Computed values

SiO2 (amorphous, surface OH: 4.1 nm⁻²), band of the scissor of CH2 bonded to C and O (mixed with the antisymmetric deformation of CH3 bonded to C; one mode per cell) at the reacting site after the step O-H* + SiMe3(OEt) → O-SiMe2(OEt)* + CH4, slab model with a cell area of 1.5 nm² by r2SCAN+rVV10 (remark: one small patch, and a learned potential made the glass; the product may have lower forms) => share of the assigned vibration in the band 79 %